Crystal; Space group; System; Method; Electron band mass [m0]
Cd4S3Se; Pm; +1.5% shear strain between [100] and [001]; DFT-r2SCAN; 0.14
TaLuSe4; #13; -; DFT-r2SCAN; 1.22